Bi$_{2}$KO$_{6}$Sb in R3 by r2SCAN → average Bader volume per K atom 17.6 Å³, average Bader volume per Bi atom 19.6 Å³, average Bader volume per Sb atom 9.6 Å³, average Bader volume per O atom 15.2 Å³
Dy-Rh-Sn compound Dy$_{2}$Rh$_{3}$Sn$_{5}$ in Cmc2$_{1}$ by r2SCAN → average Bader volume per Dy atom 17.0 Å³, average Bader volume per Rh atom 21.8 Å³, average Bader volume per Sn atom 21.9 Å³
Ca-Ag-Al compound Ca$_{3}$Ag$_{2}$Al$_{4}$ in C2/m by r2SCAN → average Bader volume per Ca atom 14.4 Å³, average Bader volume per Ag atom 31.5 Å³, average Bader volume per Al atom 24.5 Å³
LiCuTe in P4/nmm by r2SCAN → average Bader volume per Li atom 3.9 Å³, average Bader volume per Cu atom 14.9 Å³, average Bader volume per Te atom 38.5 Å³
BaIn$_{2}$As$_{2}$ (barium indium arsenide) in P2/m by r²SCAN+rVV10 → average Bader volume per Ba atom 28.0 Å³, average Bader volume per In atom 26.2 Å³, average Bader volume per As atom 33.7 Å³
CoPd4Pt4 in I4/mmm by r2SCAN → average Bader volume per Co atom 10.0 Å³, average Bader volume per Pd atom 14.4 Å³, average Bader volume per Pt atom 16.4 Å³
Y-Ir-Pd-Sn compound Y$_{3}$IrPd$_{2}$Sn$_{3}$ in P$\bar{6}$2m by r2SCAN → average Bader volume per Y atom 15.6 Å³, average Bader volume per Ir atom 24.1 Å³, average Bader volume per Pd atom 26.1 Å³, average Bader volume per Sn atom 23.6 Å³
Cs$_{4}$HfTe$_{4}$ (cesium hafnium telluride) in I$\bar{4}$2m by r²SCAN+rVV10 → average Bader volume per Cs atom 43.1 Å³, average Bader volume per Hf atom 17.1 Å³, average Bader volume per Te atom 61.9 Å³